HSE06 run on CsSr2Br5 (space group Immm) finished: calculated Eg (direct) = 5.15 eV, calculated band gap with SOC = 5.06 eV
HSE06 run on CsRbTiSe2S (space group C2/m) finished: calculated Eg (direct) = 2.27 eV, calculated band gap with SOC = 2.23 eV
HSE06 run on Rb2PdBr2Cl2 (space group Cmmm) finished: calculated Eg (direct) = 2.72 eV, calculated band gap with SOC = 2.66 eV
HSE06 run on C10H10F6N2Ti (space group Ibam) finished: calculated Eg (direct) = 4.53 eV, calculated band gap with SOC = 4.53 eV
HSE06 run on Rb2CuZnF6 (space group I4/mmm) finished: calculated Eg (direct) = 4.66 eV
HSE06 run on CaTi2O5 (space group C2) finished: calculated Eg (direct) = 4.30 eV, calculated band gap with SOC = 3.61 eV
HSE06 run on Ba3Sc2PuO9 (space group P-3m1) finished: calculated Eg (direct) = 2.61 eV
HSE06 run on Ge2S3 (space group Pnma) finished: calculated Eg (direct) = 1.11 eV, calculated band gap with SOC = 0.99 eV
HSE06 run on CaSnV2O8 (space group C2/m) finished: calculated Eg (direct) = 5.07 eV, calculated band gap with SOC = 4.66 eV, calculated direct band gap with SOC = 5.07 eV
HSE06 run on LiBaUSe3 (space group P21/m) finished: calculated Eg (direct) = 0.19 eV
HSE06 run on PuP4O12 (space group P-1) finished: calculated Eg (direct) = 3.34 eV
r2SCAN run on Ce2FeO2S2 (space group C2/m) finished: calculated Eg (direct) = 0.67 eV